Compound; Case; Functional; Remark; Result
gas-phase reaction ZnMe(OMe) → Zn(OMe) + Me; -; r²SCAN-D4//PBE0-D3(BJ); the same calculation in ωB97M-V missed its lab check; bond dissociation enthalpy at 298 K 293.2 kJ/mol
otherwise clean Si(001)-2x1 strained in plane by +3.0%; "reaction PH2* → PH* + H* (decomposition of an adsorbed fragment; the group's H moves to a surface Si atom that is two bonds from its site, and its P atom bonds to a surface Si atom that is two bonds from its site) at the two atoms of one dimer (Si-PH2 and Si-H), 2.51 nm² slab cell"; HSE06-D3(BJ)//r²SCAN+rVV10; "r2SCAN+rVV10 missed its lab check on barriers; a bare dimer is flat rather than buckled in some state; a spin crossing wasn't calculated; a structure isn't fully relaxed; its electronic state is in doubt; on this stretched face a flat dimer may be lower"; Ea,rev 1.27 eV
wurtzite GaN with Zn on 8.33% of the cation sites and Si on 8.33% of the cation sites; (0001) film at -2% biaxial strain, one quasi-random Ga40Zn4Si4N48 cell; r²SCAN+rVV10; not checked against measurements; "a-axis lattice constant 3.099 angstrom; lattice parameter c 5.210 angstrom"
non-crystalline SiO2 carrying 4.1 OH per nm² of surface; "surface O atom (bonded to Si, and to Si of the adsorbate; 0.4 Å below the adsorbate-free surface's top heavy atom) beside the adsorbed product of the step O-Si(OEt)3* + H2O → O-Si(OH)(OEt)2* + EtOH (earlier: Si(OEt)4 binds at O-H and loses OEt as EtOH), adsorbed at a surface density of 0.69 × 10¹⁴ per cm²"; r²SCAN+rVV10; "one small patch, and a learned potential made the glass; the surface is metastable, as it has a lower form; the product may have lower forms"; "O-Si bond distance 1.61 angstrom; length of the O-Si bond to the adsorbed species 1.64 angstrom"